Calculated properties

DFT (r2SCAN) gives Rb2PtF6 (space group P-3m1) (+0.75% shear strain between [11-20] and [1-100]) a strain energy of 0.051 meV per atom and a τ<sub>shear</sub> of 0.131 GPa. PET-OMAD-S (machine-learned potential) predicts that a sheet of SnBiSbTe<sub>4</sub> has a mean in-plane stiffness (2D Young's modulus) of 48.06 N/m. hybrid DFT (HSE06) predicts that Rb2PbO3 (space group Cmcm) has a computed E<sub>g</sub> of 2.79 eV. DFT (LDA) predicts that Cu has a C<sub>44</sub> of 97.99 GPa, a Hill-averaged Poisson ratio of 0.348, a polycrystalline longitudinal elastic wave velocity v<sub>l</sub> of 5.304 km s⁻¹, a S-wave velocity of the polycrystalline material of 2.560 km s⁻¹ and a Debye temperature from elastic constants of 385.3 K. In the lab, it shows a C44 of 75.3 GPa (fcc), a Poisson's ratio of 0.35 (fcc, 293 K), a longitudinal speed of sound of 5.01 km/s (298 K), a transverse speed of sound of 2310 m/s (fcc, polycrystal) and a Debye temperature of 315 K (3-layer polytype, calorimetric, Debye curve matched to heat capacity at half of 3R). PET-MAD-S 1.6 (machine-learned potential) predicts that Cu2O (space group Pn-3m) (+2.4% biaxial strain in the (110) plane, other dimensions held) (remark: without LO-TO splitting) has a highest Γ-point phonon frequency of 611 1/cm. As measured, unstrained Cu2O (Pn-3m) has a highest zone-centre phonon of 79 meV, or 637 cm⁻¹ (Γ4- (Γ15-) mode). DFT (r2SCAN) gives tetragonal BaCu<sub>2</sub>Se<sub>2</sub> (space group I4/mmm, tetragonal) a G<sub>Hill</sub> of 21.05 GPa, a modulus of elasticity (Hill average) of 56.70 GPa, a C<sub>11</sub> of 117.8 GPa, a C<sub>12</sub> of 22.00 GPa and a C<sub>13</sub> of 43.74 GPa. GFN1-xTB (tight binding) gives monoclinic GeSi<sub>2</sub> (space group C2/m, monoclinic) (remark: without LO-TO splitting) a highest Γ-point phonon frequency of 436 1/cm. PBE+D3 predicts that a sheet of Sb2SSeI2 (+1.5% biaxial strain in its plane) has a computed smallest valence-to-conduction band gap at the same k-point of 1.700 eV.